Calculations on W2TiSiC4 (space group #156) with BEEF-vdW yield an E_form of 0.19 eV/atom.

With optB86b-vdW, we obtain for Ca2O2BrCl2 (space group #12) (remark: doubtful: it includes the strain energy of another functional's geometry) an E_form of -2.07 eV/atom.

With HSE06, we obtain for SrZnSi (space group #194) an E_form of -0.45 eV/atom.

With optB88-vdW, we obtain for Nb2W3Mo4 (space group P-3m1) (remark: doubtful: it includes the strain energy of another functional's geometry) an E_form of -0.08 eV/atom.

Calculations on LaAuAlSi2 (space group #107) with PBEsol yield an E_form of -0.59 eV/atom.

With r2SCAN, we obtain for CaY2GeO6 (space group #148) an E_form of -3.10 eV/atom.

With r2SCAN, we obtain for ZrTa2C3 (space group #71) an E_form of -0.87 eV/atom.

With PBEsol, we obtain for InGa2Al2N5 (space group R3m) an E_form of -0.74 eV/atom.

Calculations on Mg2ScPd2 (space group #12) with r2SCAN+SOC yield an E_form of -0.63 eV/atom.

Calculations on InGa3P2As2 (space group P-4m2) with PBEsol yield an E_form of -0.30 eV/atom.

Calculations on Ir8PdPt (space group #83) with HSE06 yield an E_form of 0.08 eV/atom.

Calculations on Rh2PtGa (space group P4/mmm) with HSE06 yield an E_form of -0.49 eV/atom.

Calculations on Sr2GaO3H (space group I4mm) with MACE-MPA-0 (machine-learned potential) yield an E_form of -2.11 eV/atom.

Calculations on Hg2PbSSe2 (space group #156) with LDA (remark: doubtful: it includes the strain energy of another functional's geometry) yield an E_form of -0.21 eV/atom.

With LDA, we obtain for PtS6F2 (space group #12) (remark: doubtful: it includes the strain energy of another functional's geometry) an E_form of -0.56 eV/atom.

Calculations on CuNbVO6 (space group #1) with HSE06 yield an E_form of -2.14 eV/atom.

With PET-OMat-S (machine-learned potential), we obtain for CsRhS2 (space group #71) an E_form of -0.69 eV/atom.

Calculations on Cu2GeO2 (space group #15) with HSE06 (remark: doubtful: it includes the strain energy of another functional's geometry) yield an E_form of -0.74 eV/atom.

With PBEsol, we obtain for In3GaAs2NSb (space group Cm) an E_form of 0.06 eV/atom.

With LDA, we obtain for VWTaRu (space group F-43m) an E_form of -0.06 eV/atom.

With PBEsol, we obtain for Cs2RbNbSe3Te (space group #8) an E_form of -1.02 eV/atom.

With HSE06, we obtain for Pd2Pt2Al (space group #12) an E_form of -0.62 eV/atom.

Calculations on RbCdAsBr3Cl3 (space group #1) with rev-vdW-DF2 (remark: doubtful: it includes the strain energy of another functional's geometry) yield an E_form of -1.16 eV/atom.

Calculations on PtNO2F6 (space group Cmmm) with LDA (remark: doubtful: it includes the strain energy of another functional's geometry) yield an E_form of -1.19 eV/atom.

Calculations on ZrW2N3 (space group #155) with PET-MAD-S 1.6 (machine-learned potential) yield an E_form of -0.77 eV/atom.

Calculations on PdCu5 (space group #189) with r2SCAN yield an E_form of -0.04 eV/atom.

With PBEsol, we obtain for BP (space group P63/mmc) an E_form of 0.67 eV/atom. Experiment gives BP (cubic, F-43m) a formation enthalpy of -29 kcal/mol (295 K, from violet phosphorus).

Calculations on ScBrI2 (space group #8) with rSCAN (remark: doubtful: it includes the strain energy of another functional's geometry) yield an E_form of -1.59 eV/atom.

Calculations on CdSnPAs (space group #160) with PET-OMAD-S (machine-learned potential) yield an E_form of -0.06 eV/atom.

Calculations on LaNi4In (space group #216) with PBEsol yield an E_form of -0.31 eV/atom.

Calculations on Hf3ZrCN3 (space group Pm-3m) with LDA (remark: doubtful: it includes the strain energy of another functional's geometry) yield an E_form of -1.92 eV/atom.

With TM, we obtain for CoNiAs (space group #189) an E_form of -0.25 eV/atom.